First-principles data

BiNi2Y2Sb (space group R3m), +1.5% (0001) biaxial strain by PET-OMat-S (machine-learned potential) -> volume 22.5 Å³ per atom
ScLiNa2Cl6 (space group Fm-3m) by DFT-PBE -> volume 24.8 Å³ per atom
InV2C (space group P63/mmc), uniaxial strain ∥ [1-100]: +1.5% by MACE-MPA-0 (machine-learned potential) -> volume 13.6 Å³ per atom
Sc4YN5 (space group I4/m) by PET-OMat-S (machine-learned potential) -> volume 12.2 Å³ per atom